DFT results

## tetragonal P42/nmc Hf$_{0.5}$Zr$_{0.5}$O$_{2}$ co-doped with Al on 6.25% of cation sites and H on 3.12% of anion sites, cell and ions relaxed to zero stress, single Hf$_{15}$Zr$_{15}$Al$_{2}$O$_{62}$H$_{2}$ SQS cell
r²SCAN+rVV10 results
remark: not checked against measurements; the tetragonal cell is distorted, and is tetragonal only on average; the cell is held, and may deform if free
mean optical permittivity: 4.82

## reaction Co(tmeda)Cl* + Al(CH3)3Cl* → Co(tmeda)(CH3)Cl* + Al(CH3)2Cl* on Co(0001), tmeda: tetramethylethylenediamine
harmonic transition-state theory on rev-vdW-DF2 results
remark: this method missed its lab check on barriers; a pose with a barely broken bond is lower; a bond is so stretched that an adsorbate may be little more than its pieces; the barrier may be far too high, as the path may not begin at the reactant's lowest pose; the path's real top is probably higher; only an estimate, as no saddle converged; a reactant or product has no intact minimum
log10 of the forward rate constant in s⁻¹ (200 °C, per site at unit coverages): 0.0
log10 of the forward rate constant in s⁻¹ (300 °C, per site at unit coverages): 2.0
log10 of the forward rate constant in s⁻¹ (400 °C, per site at unit coverages): 3.3

## wurtzite AlN with oxygen substituted on 6.25% of anion sites and a compensating cation-vacancy concentration of 2.08% of cation sites, (0001) film at 0% biaxial strain, Al47N45O3 cell, uniform polarization reversal through the layered hexagonal structure
r²SCAN results
remark: not checked against measurements
switching barrier: 409.4 meV per formula unit
energy of the reversed state relative to the start, with the dopants left in place: 0.0 meV per formula unit

## a-InGaO (In:Ga = 1:1), In atom (bonded to 6 O; 3.88 Å from the defect) at an O vacancy holding two H (charge 0; as two H on metals; the missing O was bonded to 2 In and 1 Ga; nearest metals Ga at 1.7 Å, In at 2.2 Å, In at 2.2 Å, In at 3.6 Å and Ga at 3.7 Å)
r²SCAN results
remark: not checked against measurements; a learned potential made the glass; with the core hole its sign may differ
initial-state In 1s binding-energy shift (relative to its element's mean in the defect-free film): 0.09 eV
initial-state In 1s binding-energy shift (relative to the same atom without the defect): -0.04 eV